DFT results

Task: estimate the DFT-r2SCAN result for the lithium interstitial paired with substitutional copper on the gallium site (Li_i–Cu_Ga) in gallium monoarsenide (GaAs) (charge state -1, C_3v symmetry).
Answer: bond length Li-Cu (at the defect, 64-site cell, one k-point) 2.397 Å and net spin moment 0 μB

Task: estimate the LAK on r²SCAN geometries result for an O atom (neighbours Ga at 1.84 Å (which has 3 O), Ga at 1.86 Å (4 O), Zn at 2.04 Å (5 O); 3.13 Å from the defect) at an O vacancy holding one H (charge 0; as H on metal; the missing O was bonded to 3 Ga; nearest metals Ga at 1.5 Å, Ga at 2.9 Å, Ga at 3.1 Å, Ga at 3.2 Å and Ga at 3.3 Å) in a-Ga-Zn-O (cation ratio Ga:Zn = 5:1) (remark: a learned potential made the glass; this form is never the stable one in HSE06).
Answer: net s spin on the atom (in its PAW sphere) 0.006 electrons and net p spin on the atom (in its PAW sphere) 0.069 electrons

Task: estimate the PBEsol on HSE06 geometries result for substitutional tungsten on the gallium site (W_Ga) in indium gallium zinc oxide (InGaZnO4) in P2/m (Ga and Zn ordered in rows, charge +2, spin 1/2, about Cs symmetry, nucleus: In with 6 O at 2.12 to 2.29 Å, 3.69 Å from the atom with the most spin, mean of 2 alike) (remark: sensitive to the k-mesh; the sign means little, as η is near 1).
Answer: quadrupole coupling eQVzz/h of ¹¹⁵In 165 MHz

Q: What does rev-vdW-DF2 give for the surface reaction HCOOH_ads → COOH_ads + H_ads on Mo(321) with 1.2 × 10¹⁴ cm⁻² of preadsorbed C6H6 (cell cross-section 1.67 nm^2) (remark: this method missed its lab check on clean surfaces' barriers)?
A: The activation barrier from the adsorbed reactant is 0.30 eV and the reverse activation barrier from the separately adsorbed products is 0.91 eV.

Q: What does r²SCAN on HSE06 geometries give for platinum at a substitutional site paired with bismuth at a substitutional site (Pt_Si–Bi_Si) in elemental silicon (Si) (charge 0, spin 1/2, about Cs symmetry, nucleus: Pt with 3 Si at 2.31 to 2.33 Å and 1 Bi at 2.65 Å, part of the defect and with the most spin) (remark: transition-metal guests' couplings missed their lab check; the ground state is unsure; much of the isotropic part may be the PAW potential's error; the orbital term is left out, and may be large; in a test radical the isotropic part was over 25% off the all-electron value)?
A: The isotropic ¹⁹⁵Pt hyperfine coupling a is 1852 MHz.

Task: estimate the rev-vdW-DF2 on r²SCAN+rVV10 geometries result for one He atom in amorphous SnO2 (at one cell's bottleneck, in a ring of 5 Sn and 5 O atoms, centred 1.44 Å from the nearest atom of the undisturbed glass, closest contact He to O 1.98 Å) (remark: not checked against measurements; a learned potential made the glass).
Answer: barrier to permeation (highest point of the easiest path through the glass, relative to the free gas) 1.64 eV and barrier to diffusion (highest point of the easiest path through the glass, relative to the lowest site) 1.65 eV

Q: What does HSE06 on r²SCAN+rVV10 geometries give for orthorhombic antipolar HfO2 (space group No. 61, Pbca) containing aluminum on 12.5% of its cation sites and charge-balancing oxygen vacancies on 3.12% of its O sites (epitaxial constraint: polar phase (111), biaxial strain 0%, orientation of lowest energy for this phase, 1 SQS, Hf28Al4O62) (remark: not checked against measurements; a more distorted form of the stress-free polar phase is lower)?
A: The energy relative to the polar Pca21 film is 15.2 meV per formula unit.

Task: estimate the ωB97X-D3(BJ) result for the homogeneous gas-phase protolytic reaction between SiHClF2 and HF producing SiHF3 and HCl.
Answer: Si-F distance (new bond in the first product) 1.58 Å, Si-F Mayer bond order (new bond in the first product) 1.16, Hirshfeld charge on the Si in the first product 0.61 e, H-Cl distance (new bond in the second product) 1.28 Å and H-Cl Mayer bond order (new bond in the second product) 0.99